Computed values

The (Al_Hf–F_i) defect complex in monoclinic HfO2 (No. 14) (charge -1, spin 1/2, about C1 symmetry, nucleus: O with 1 O at 2.07 Å, 3 Hf at 2.19 to 2.24 Å and 1 F at 2.36 Å, part of the defect and with the most spin) was studied in r2SCAN on HSE06 geometries (remark: this charge is never the stable one), where its C_Q(¹⁷O) equals -8.62 MHz and its Voronoi spin population of the atom equals 0.586 electrons.
Within HSE06 ΔSCF on r2SCAN geometries, an In atom (neighbours O at 2.15, 2.16, 2.17, 2.30 and 2.31 Å; H at 1.85 Å; nearest metal Ga at 3.12 Å; 1.85 Å from the defect) at an O vacancy holding two H (charge 0; as two H on metals; the missing O was bonded to 4 In; nearest metals In at 2.1 Å, In at 2.2 Å, In at 2.6 Å, In at 2.6 Å and In at 3.3 Å) in amorphous 4:2:3 indium-gallium-zinc oxide (remark: not checked against measurements; a learned potential made the glass) is found to have an In 3d chemical shift in binding energy, referenced to the average of all In sites in the defect-free film of 0.06 eV.
Within r2SCAN+rVV10, Hf/TiN(100) (single adatom, bare surface) (remark: the program warned about an electronic state) is found to have a nearest-neighbor N distance at the saddle point of the minimum-barrier hop of 2.01 Å, a perpendicular height at the transition state for the most favourable hop, referenced to the clean surface's highest atom of 1.87 Å, a q_Bader(TS), lowest-barrier hop of 0.59 e and a magnitude of the adatom's Hirshfeld magnetic moment (spin only) at the easiest hop's transition state of 0.00 Bohr magnetons.
the gas-phase dissociation Hdmamp → (CH3)2NCH2C(CH3)2 + OH (parent molecule: 1-dimethylamino-2-methyl-2-propanol) was studied in B2GP-PLYP-D3(BJ)//ωB97X-D3(BJ) (remark: not checked against measurements), where its bond dissociation energy at 0 K equals 3.93 eV.